Computed values

Formula & Symmetry & Theory & Mean electron mass [electron masses] \\
\hline
Cs$_2$MnS$_2$ & Ibam & r2SCAN+rVV10 & 0.81 \\
Ca$_3$Ga$_3$N$_5$ & P$\bar{1}$ & r2SCAN meta-GGA & 0.27 \\
CsInSnBr$_6$ & P312 & r2SCAN+rVV10 & 1.20 \\
Cs3AgF6 & I4/mmm & r2SCAN meta-GGA & 1.00 \\
CsBF$_4$ & Pnma & r2SCAN meta-GGA & 0.56 \\
HoYO$_2$Te & P2$_1$/m & r2SCAN meta-GGA & 0.67 \\
SrCa$_3$O$_4$ & Pm$\bar{3}$m & r2SCAN meta-GGA & 0.57 \\
Li$_3$Nb$_7$O$_{19}$ & P6$_3$/m & r2SCAN meta-GGA & 0.85 \\
TlMnBr3 & Pnma & r2SCAN+U+rVV10 & 0.62 \\
Ba$_2$Sn & Pnma & r2SCAN meta-GGA & 0.30 \\
Y7Ta3O18 & P-1 & r2SCAN meta-GGA & 1.90 \\
CuPS & Pnma & HSE06+SOC & 0.43 \\
Mg$_2$NbN$_3$ & Cmc2$_1$ & r2SCAN meta-GGA & 0.99 \\
Cu$_2$InGaTe$_4$ & I$\bar{4}$2m & r2SCAN+rVV10 & 0.17 \\
PtGe$_3$P$_2$ & P1 & r2SCAN meta-GGA & 0.22 \\
K2ThTeO6 & Fm-3m & r2SCAN meta-GGA & 0.67 \\
C$_{13}$H$_{11}$BrN$_2$O & P$\bar{1}$ & r2SCAN+rVV10 & 12.00 \\
Rb2LaGdO4 & P-3m1 & r2SCAN meta-GGA & 0.81 \\
stenonite (Sr$_2$Al(CO$_3$)F$_5$) & - & r2SCAN meta-GGA & 2.10 \\
Sc$_3$PuS$_6$ & P2$_1$/m & r2SCAN meta-GGA & 1.90 \\
K2CdZnAs2 & Ibam & r2SCAN+rVV10 & 0.24 \\
C$_2$H$_4$N$_3$O$_4$PZn & Pca2$_1$ & r2SCAN+rVV10 & 2.90 \\
CuNi$_3$O$_4$ & Cmmm & r2SCAN+U & 2.70 \\
CsBaNbSe4 & P21/m & r2SCAN+rVV10 & 1.90 \\